Simulation summary

According to DFT-PBEsol, Al2AsO8Ta (space group #65) has an electron band mass of 0.59 m0. At the r²SCAN+D3(BJ) level, Al2As2BP (space group #119) shows an electron band mass of 0.37 m0. At the DFT (r2SCAN) level, intermetallic LiHfPtIn (space group #216) shows an electron band mass of 1.26 m0. At the hybrid DFT (HSE06) level, C2Ca3SeSi (space group #65) shows an electron band mass of 0.28 m0. According to DFT (LDA), Li2Ta3Nb3O16 (space group C2) has an electron band mass of 1.50 m0. According to TASK, Hg3Cd3S5Se (space group P3m1) has an electron band mass of 0.11 m0. According to DFT (r2SCAN), Cd4Hg2SSe5 (space group #156) has an electron band mass of 0.05 m0. According to hybrid DFT (HSE06), ordered AgGa0.5Al0.5O2 (space group #82) has an electron band mass of 0.33 m0.